Compound	System	Method	Remark	Result
bare (111) face of copper	reaction Hf(OiPr)4 → Hf(OiPr)3* + OiPr* (Hf(OiPr)4 = tetraisopropoxohafnium) at a full inhibitor layer of acetic acid (bound by AcOH → C2H3O2* + ½ H2; 6.7 per nm²), less one molecule per cell,, lateral cell area 1.48 nm², under 10 Pa of gas	transition-state theory on optB88-vdW//r2SCAN+rVV10	not checked against measurements; the inhibitors move aside, over an unknown barrier; the product can fall back, so it assumes a further step that takes 1 s; with estimated vibrations	log10 of the net rate per site in s⁻¹, ignoring competing reactions (150 °C) -14.6; log10 of the net rate per site in s⁻¹, ignoring competing reactions (250 °C) -14.8; log10 of the net rate per site in s⁻¹, ignoring competing reactions (350 °C) -14.9
amorphous HfO<sub>2</sub> with no terminating surface groups	reaction Ru(tmm)(CO)3 → Ru(tmm)(CO)2* + CO (Ru(tmm)(CO)3 = tricarbonyl(trimethylenemethane)ruthenium) at a full inhibitor layer of aniline (bound by aniline → C6H6N* + H*; 1.7 per nm²), 1.19 nm² supercell	r2SCAN+rVV10	an unconfirmed saddle; one patch of a glass that a learned potential made	reacting Ru-O distance at the transition state 2.64 Å; reacting Ru-C distance at the transition state 2.59 Å
amorphous SiO2 with 4.1 OH per nm²	reaction O-H* + Ir(acac)3 → O-Ir(acac)2* + Hacac (Ir(acac)3 = tris(acetylacetonato)iridium) at a full inhibitor layer of (dimethylamino)trimethylsilane (bound by SiMe3(NMe2) + H* → SiC3H9* + C2H7N; 2.8 per nm²), less one molecule per cell,, 1.45 nm² cell, gas at 10 Pa	transition-state theory on HSE06-D3(BJ)//r2SCAN+rVV10	not checked against measurements; from a constrained structure, not a true saddle; one patch of a glass that a learned potential made; the slab has a lower form; the top may be a constrained point on the way into the layer; with estimated vibrations	Arrhenius activation energy of the reaction from the adsorbed state (250 °C) 1.64 eV; log10 of the rate constant of the reaction from the adsorbed state in s⁻¹ (250 °C) -5.3; log10 of the reverse rate constant in s⁻¹ (250 °C) 10.5; log10 of the reaction probability per collision (250 °C) -16.6
bare (0001) face of ruthenium	tricarbonyl(trimethylenemethane)ruthenium adsorbed on a full inhibitor layer of diethyl sulfide (bound by Et2S → C2H5S* + C2H5*; 2.5 per nm²), 1.57 nm² supercell	transition-state theory on rev-vdW-DF2//r2SCAN+rVV10	not checked against measurements; with estimated vibrations	Arrhenius activation energy of molecular desorption (250 °C) 0.47 eV; log10 of the rate constant of molecular desorption in s⁻¹ (150 °C) 11.9; log10 of the rate constant of molecular desorption in s⁻¹ (250 °C) 13.0
silicon (100)-(2×1) surface in which every dimer carries one NH<sub>2</sub> group and one hydrogen atom (NH<sub>2</sub> always on the same side of the row)	tricarbonyl(2,3-dimethylbutadiene)ruthenium adsorbed, 1.18 nm² supercell	r2SCAN+rVV10	-	shortest distance from the molecule's O to the surface's H 2.25 Å
pristine (100) surface of TiN	reaction MoCl5 → MoCl4* + Cl* at a full inhibitor layer of 2,2,6,6-tetramethyl-3,5-heptanedione (enol) (bound by Hthd → C11H19O2* + ½ H2; 1.7 per nm²), less one molecule per cell,, lateral cell area 1.78 nm², under 10 Pa of gas	transition-state theory on rev-vdW-DF2//r2SCAN+rVV10	not checked against measurements; its electronic state is in doubt; with estimated vibrations	Arrhenius activation energy of the reaction from the adsorbed state (400 °C) 0.90 eV; log10 of the rate constant of the reaction from the adsorbed state in s⁻¹ (400 °C) 6.5; log10 of the reverse rate constant in s⁻¹ (400 °C) 6.7; log10 of the forward rate per site in s⁻¹, ignoring the reverse reaction (400 °C) 4.1
a-Al<sub>2</sub>O<sub>3</sub> with a surface OH coverage of 7.2 per nm²	reaction O-[C4H11Si]* + MoO2Cl2 → O-MoOCl2(O[C4H11Si])* at a full inhibitor layer of butylsilane (bound by SiH3(nBu) + H* → SiC4H11* + H2; 2.7 per nm²), lateral cell area 1.11 nm², under 10 Pa of gas	transition-state theory on rev-vdW-DF2//r2SCAN+rVV10	not checked against measurements; from a constrained structure, not a true saddle; one patch of a glass that a learned potential made; the product can fall back, so it assumes a further step that takes 1 s; the slab has a lower form; with estimated vibrations	log10 of the net rate per site in s⁻¹, ignoring competing reactions (250 °C) -5.1; log10 of the net rate per site in s⁻¹, ignoring competing reactions (400 °C) -7.2; log10 of the net rate per site in s⁻¹, ignoring competing reactions (550 °C) -8.4
bare (110) face of tungsten	reaction [C4H9S]* + Al(iBu)3 → iBu* + [C4H9S]Al(iBu)2 (Al(iBu)3 = triisobutylaluminium) at a full inhibitor layer of butanethiol (bound by BuSH → C4H9S* + ½ H2; 6.1 per nm²), lateral cell area 1.48 nm², under 10 Pa of gas	transition-state theory on optB88-vdW//r2SCAN+rVV10	not checked against measurements; an inhibitor lifts off the surface, over an unknown barrier; from a constrained structure, not a true saddle; with estimated vibrations	log10 of the rate constant of the reaction from the adsorbed state in s⁻¹ (250 °C) -41.1
bare cubic TaN(100), distorted	reaction SiMe3(NMe2) → SiMe3* + NMe2* (SiMe3(NMe2) = (dimethylamino)trimethylsilane), lateral cell area 1.54 nm², under 10 Pa of gas	transition-state theory on r2SCAN+rVV10	this method missed its lab check on sticking probabilities; a structure isn't fully relaxed; the ideal slab's distortion is peculiar to this cell; the saddle may be that of another motion	log10 of the prefactor of the reaction from the adsorbed state in s⁻¹ (250 °C) 12.1; log10 of the rate constant of the reaction from the adsorbed state in s⁻¹ (250 °C) 8.5
model Ru native oxide: disordered RuO<sub>2</sub> overlayer on Ru(0001), 3.8 OH per nm²	tetrakis(dimethylamido)hafnium adsorbed on a full inhibitor layer of butanethiol (bound by BuSH + OH* → C4H9S* + H2O; 3.8 per nm²), less one molecule per cell,, 1.57 nm² supercell	transition-state theory on rev-vdW-DF2//r2SCAN+rVV10	not checked against measurements; its electronic state is in doubt; one patch of a glass that a learned potential made; the reference layer relaxed to a lower form; with estimated vibrations	Arrhenius activation energy of molecular desorption (250 °C) 0.98 eV; log10 of the rate constant of molecular desorption in s⁻¹ (150 °C) 7.5; log10 of the rate constant of molecular desorption in s⁻¹ (250 °C) 9.7; log10 of the rate constant of molecular desorption in s⁻¹ (350 °C) 11.2
a-Si<sub>3</sub>N<sub>4</sub> with an areal density of 4.3 per nm² for NH<sub>2</sub> and 4.3 per nm² for NH	reaction Ir(MeCp)(chd) → Ir(MeCp)* + chd (Ir(MeCp)(chd) = (1,3-cyclohexadiene)(methylcyclopentadienyl)iridium), lateral cell area 1.16 nm², under 10 Pa of gas	transition-state theory on rev-vdW-DF2//r2SCAN+rVV10	this method missed its lab check on sticking probabilities; a higher saddle may lie on the way; a lower path may exist; its edge-sharing tetrahedra may be unusually reactive; one patch of a glass that a learned potential made; the saddle covers only part of the step; the slab has a lower form; with estimated vibrations	log10 of the net rate per site in s⁻¹, ignoring competing reactions (150 °C) -28.3; log10 of the net rate per site in s⁻¹, ignoring competing reactions (250 °C) -23.4; log10 of the net rate per site in s⁻¹, ignoring competing reactions (350 °C) -20.0; log10 of the net rate per site in s⁻¹, ignoring competing reactions (450 °C) -17.5
hydroxylated monoclinic ZrO<sub>2</sub>(-111) with 4.5 bridging OH nm⁻²	reaction O-H* + Mo(cht)(CO)3 → O-Mo(CO)3(cht·H)* (Mo(cht)(CO)3 = tricarbonyl(cycloheptatriene)molybdenum), 1.33 nm² supercell	r2SCAN+rVV10	not checked against measurements	reaction energy (from the separated reactants to the adsorbed products) -0.72 eV